LDA gives CuFe2Si in Fm-3m, cubic a formation enthalpy of -0.22 eV/atom.
MACE-MPA-0 (machine-learned potential) predicts that Co2NbNiSi5 in P3m1, trigonal has a formation enthalpy of -0.41 eV/atom.
MACE-MPA-0 (machine-learned potential) predicts that YAlTa2O8 in I-4 has a formation enthalpy of -3.15 eV/atom.
HSE06 predicts that Cd3Se2Te in P3m1, trigonal has a formation enthalpy of -0.68 eV/atom.
rMS-RPBEl predicts that Co2Ni4Pd in I4mm, tetragonal (remark: doubtful: it includes the strain energy of another functional's geometry) has a formation enthalpy of 0.02 eV/atom.
HSE06 predicts that Li8AgAuBr6 in Immm has a formation enthalpy of -1.24 eV/atom.
r2SCAN+D3(BJ) predicts that C10H8BrAs3O2 in P2_1/m, monoclinic has a formation enthalpy of 0.05 eV/atom.
AM05 predicts that Fe4Ga3Ge in P4/mmm, tetragonal (remark: doubtful: it includes the strain energy of another functional's geometry) has a formation enthalpy of -0.12 eV/atom.
PET-OMAD-S (machine-learned potential) predicts that GeNbSi2W2 in Amm2, orthorhombic has a formation enthalpy of 0.02 eV/atom.
r²SCAN gives BGaIn3P5 in R3m, rhombohedral a formation enthalpy of -0.16 eV/atom.
WC gives CoIn4Pd in P4/mmm, tetragonal (remark: doubtful: it includes the strain energy of another functional's geometry) a formation enthalpy of -0.11 eV/atom.
OFR2 predicts that AgCu8 in C2/m, monoclinic (remark: doubtful: it includes the strain energy of another functional's geometry) has a formation enthalpy of 0.05 eV/atom.
SCAN+rVV10 predicts that ordered Cd0.25Zn0.75Se in P-4m2, tetragonal has a formation enthalpy of -0.73 eV/atom.
RPA@r2SCAN gives Ru2Ga2Ge in P-3m1 a formation enthalpy of -0.19 eV/atom.
PBEsol predicts that Cr5V6Zn in Immm, orthorhombic has a formation enthalpy of -0.04 eV/atom.
PET-OMat-S (machine-learned potential) gives SrY2S3 in P-3m1 (started as P-3m1 (form 1)) a formation enthalpy of -2.05 eV/atom.
PET-OMat-S (machine-learned potential) gives CuInNiZr in F-43m, cubic a formation enthalpy of -0.35 eV/atom.
LDA predicts that AlInO7Zn4 in P6_3/mmc, hexagonal (remark: doubtful: it includes the strain energy of another functional's geometry) has a formation enthalpy of -2.21 eV/atom.
LDA predicts that O3PdTe in P2_1/m, monoclinic (remark: doubtful: it includes the strain energy of another functional's geometry) has a formation enthalpy of -1.01 eV/atom.
AM05 predicts that In4AlP2Sb3 in Imm2 (remark: doubtful: it includes the strain energy of another functional's geometry) has a formation enthalpy of -0.11 eV/atom.
LDA gives H6IrKLi2 in P-3m1, trigonal a formation enthalpy of -0.60 eV/atom.
PET-OMAD-S (machine-learned potential) gives Al3In5N4Sb4 in R3m, rhombohedral a formation enthalpy of -0.04 eV/atom.
SevenNet-l3i5 (machine-learned potential) predicts that Sc4NbP5 in Immm has a formation enthalpy of -1.36 eV/atom.
vdW-DF2 gives C3Ge3Si2 in Fmm2, orthorhombic a formation enthalpy of 0.36 eV/atom.